First-principles data

DD-r2SCANH run on Ge2Se8SiSn (#81) finished: computed widest gap near the Fermi level = 3.077 eV, computed gap between filled and empty levels = 3.077 eV
DFT (r2SCAN) run on Ti3Ni2 (P4/mmm), (110) surface, 4.2 Å film finished: surface energy = 1.76 J/m2
hybrid DFT (HSE06) run on MoNbTaW (#99) finished: computed band gap = 0.00 eV
DFT (r2SCAN) run on Co2NiPd6 (#69), (001) slab, 11.4 Å film finished: net moment = 0.81 μB/atom